Computed values

Formula, Symmetry, Case, Functional, Formation enthalpy [eV per atom]
AsO2Cl3, P21, -, r2SCAN+D4, -0.62
Pa2O4S, Cmmm, -, r2SCAN, -3.46
Ba2HfReO6, Fm-3m, no spin, r2SCAN, -2.90
CaMn2TeCl4, P-3m1, -, PBE+U, -1.69